First-principles data

| formula | symmetry | system | method | remark | N(E) within ~0.4 eV of EF [states/eV per atom] | spin polarization near EF [%] | total magnetization of the cell [μB] | largest single-site spin moment (m_max) [μB] |
|---|---|---|---|---|---|---|---|---|
| ZrTa2MoS8 | Pmm2 | neutral Ta vacancy (site 2 of 2), 24-atom cell | MVS | doubtful: the cells may be in different spin or electronic states, so their differences needn't come from the stated change | 0.426 | 7.03 | 0.937 | 0.556 |